First-principles data

r2SCAN gives Na2ZnSiO4 (space group Pc) an enthalpy of formation of -2.35 eV per atom.

r2SCAN+rVV10 predicts that SbPS4 (space group P-1) has an enthalpy of formation of -0.32 eV per atom.

r2SCANh gives CdAl4P4Se (space group Cm) an enthalpy of formation of -0.75 eV per atom.

r2SCAN+rVV10 predicts that CsHgI3 (space group Pmma) has an enthalpy of formation of -0.91 eV per atom.

r2SCAN gives Sr3NiOs2O9 (space group P-3m1) an enthalpy of formation of -2.10 eV per atom.

r2SCAN+U gives FeAlO3 (space group R-3) an enthalpy of formation of -2.51 eV per atom.

r2SCAN predicts that Sc5NbN6 (space group C2/m) has an enthalpy of formation of -2.06 eV per atom.

r2SCAN predicts that AgAl4 (space group R-3m) has an enthalpy of formation of -0.01 eV per atom.